Q: What does r2SCAN give for KTlCdF4 (space group I4mm)?
A: The field gradient Vzz (Cd) is -0.51 ×10²¹ V/m² and the field gradient's asymmetry (Cd) is 0.00.

Task: estimate the r2SCAN result for Zr2V2Ru (space group I4/mmm).
Answer: states at the Fermi level 0.66 per eV per atom

Task: estimate the r2SCAN result for Bi2O8RuY (space group Cmmm).
Answer: mean Bader basin volume (Y) 12.8 Å³, mean Bader basin volume (Bi) 15.0 Å³, mean Bader basin volume (Ru) 10.3 Å³ and mean Bader basin volume (O) 14.1 Å³

Q: What does r2SCAN give for BaPPd2Sb (space group I4/mmm)?
A: The states at the Fermi level per eV per atom of its element (Ba 5d) is 0.25, the states at the Fermi level per eV per atom of its element (Pd 4d) is 0.27, the states at the Fermi level per eV per atom of its element (Sb 5s) is 0.011, the states at the Fermi level per eV per atom of its element (Sb 5p) is 0.45 and the states at the Fermi level per eV per atom of its element (P 3p) is 0.41.